DFT results

- an adatom of S on free-standing monolayer WS2 (2H) under 4% biaxial tension: rev-vdW-DF2 most stable charge with Fermi level in mid gap 0.00 e
- Zr on W's site beside O on Se's site in free-standing monolayer 2H-WSe2: dielectric-dependent range-separated hybrid r2SCAN most stable charge with Fermi level in mid gap -1 e, highest stable charge 1 e, lowest stable charge -2 e
- an adatom of Cr on free-standing monolayer 2H-MoS2: rev-vdW-DF2 most stable charge with Fermi level in mid gap 1 e